First-principles data

Task: estimate the LDA result for PtPdSi<sub>2</sub> in Pmn2<sub>1</sub>, No. 31 (biaxially strained by +0.8% in the (001) plane).
Answer: density of states within about 0.2 eV of the Fermi level 0.226 states/eV per atom, energy relative to the unstrained cell 1.587 meV/atom and mean in-plane stress, positive in tension 2.144 GPa

Q: What does PBEsol give for Pt?
A: The density of states within about 0.2 eV of the Fermi level is 1.797 states/eV per atom and the mean Fermi velocity is 4.339 10⁵ m/s.

Q: What does r2SCAN give for BaTiO<sub>2</sub>Te in I4mm, No. 107 (using the PbTiO<sub>2</sub>Te cell parameters)?
A: The density of states within about 0.2 eV of the Fermi level is 0.241 states/eV per atom.

Task: estimate the revPBE+SOC result for fluorite-type PtAl<sub>2</sub> in Fm-3m, No. 225.
Answer: density of states within about 0.2 eV of the Fermi level 0.395 states/eV per atom and mean Fermi velocity 9.483 10⁵ m/s

Task: estimate the PBE+U result for ScCd<sub>2</sub>AsO<sub>6</sub> in P4/mmm, No. 123 (remark: doubtful).
Answer: density of states within about 0.2 eV of the Fermi level 0.014 states/eV per atom

Task: estimate the r²SCAN+rVV10 result for an isolated sheet of TiPtSTe<sub>3</sub> (biaxially strained in plane by +1.5%) (remark: doubtful).
Answer: density of states within about 0.2 eV of the Fermi level 0.148 states/eV per atom

Q: What does PBEsol give for Y2Mg3Ag5 in Amm2?
A: The density of states within about 0.2 eV of the Fermi level is 0.688 states/eV per atom.

Task: estimate the PBEsol result for Fe2GaP in P21 (+4.5% biaxial strain in the (001) plane).
Answer: density of states within about 0.2 eV of the Fermi level 0.702 states/eV per atom, spin polarisation near the Fermi level -60.56 %, largest spin moment on one atom 1.134 μB, energy relative to the unstrained cell 32.90 meV/atom and mean in-plane stress, positive in tension 9.824 GPa

Q: What does r2SCAN give for Ta2Nb2CN3 in I4/mmm?
A: The density of states within about 0.2 eV of the Fermi level is 0.451 states/eV per atom.

Q: What does PBE give for La<sub>2</sub>Au<sub>2</sub>MgSn in P3m1, No. 156?
A: The density of states within about 0.2 eV of the Fermi level is 0.761 states/eV per atom, the shear modulus (Hill average) is 15.19 GPa, the Young's modulus (Hill average) is 41.71 GPa, the elastic constant C11 is 88.67 GPa, the elastic constant C12 is 68.27 GPa and the elastic constant C13 is 40.68 GPa.

Task: estimate the optB88-vdW result for MoReS3Se in P3m1 (-1.5% biaxial strain in the (0001) plane).
Answer: density of states within about 0.2 eV of the Fermi level 0.335 states/eV per atom

Q: What does r2SCAN give for AuInS<sub>2</sub> in P3m1, No. 156?
A: The density of states within about 0.2 eV of the Fermi level is 0.161 states/eV per atom.